Calculated properties

K3NaS2O8 (space group P-3m1), pressurized to 5 GPa; PBEsol; total (electronic + ionic) dielectric constant: 6.1